Computed values

1. monoclinic RbH2PO3S [Cm]: DFT (r2SCAN) DOS effective mass md* of the conduction band 0.45 m₀, effective conduction band density of states (300 K) 7.5e+18 cm^-3, energy separation to the next conduction band 1.41 eV, effective mass of a hole (m*h) 8.5 m₀, hole density-of-states effective mass 13 m₀, valence band effective density of states Nv at 300 K 1.2e+21 cm^-3